DFT results

crystal & symmetry & case & functional & remark & result \\
\hline
Pt$_5$Ru & C2/m & - & PET-MAD-S 1.6 (machine-learned potential) & - & modulus of rigidity (Hill average) 68.11 GPa; polycrystalline Young's modulus (Hill) 185.7 GPa; Poisson's ratio (Hill) 0.363; polycrystalline P-wave velocity 3.996 km s⁻¹; isotropic aggregate V$_S$ 1.852 km s⁻¹; Debye temperature from elastic wave velocities 251.8 K \\
ordered Cs$_{0.5}$Rb$_{0.5}$MgBi & P4mm & - & MACE-MPA-0 (machine-learned potential) & - & cell volume per atom 38.4 A^3/atom \\
ordered Mg$_{0.4}$Zn$_{0.6}$Se$_{0.8}$Te$_{0.2}$ & R3m & - & LDA & - & calculated lowest direct bandgap 0.400 eV \\
GaAsSiO & P4/nmm & - & PBEsol & - & cell volume per atom 17.1 A^3/atom \\
ordered Ga$_{0.75}$Al$_{0.25}$P$_{0.25}$As$_{0.75}$ & Pmm2 & - & HSE06 & - & cell volume per atom 22.3 A^3/atom \\
PbCsI$_3$ & I4/mcm & - & PBEsol & - & calculated band-gap energy 1.34 eV \\
Al$_4$Cu$_4$W$_3$Cr & I4mm & - & HSE06 & - & formation enthalpy -0.01 eV atom⁻¹ \\
ordered Zn$_{0.5}$Cd$_{0.5}$Te & P-4m2 & 2:2 superlattice & PET-OMat-S (machine-learned potential) & - & cell volume per atom 32.8 A^3/atom \\
ScSr$_2$O$_3$Cl & P4/nmm & - & PBEsol & - & formation enthalpy -3.12 eV atom⁻¹ \\
CuPSe & Pnma & - & PBEsol & - & compression modulus 80 GPa \\
SrKI$_3$ & Cmcm & under an applied pressure of 2 GPa & r²SCAN & without LO-TO splitting & highest phonon wavenumber at q = 0 (without LO–TO splitting) 154 cm^-1 \\
GaAuHf & P-6m2 & - & PBEsol & doubtful: the cell's symmetry or starting geometry may have kept it from a lower structure & mean density of states in a window of roughly ±0.4 eV centred on E$_F$ 0.468 states/eV per atom \\